Computed values

## tetragonal Lu2ScAlO6 (I4/m), at 4 GPa
PBEsol results
calculated smallest direct gap: 3.549 eV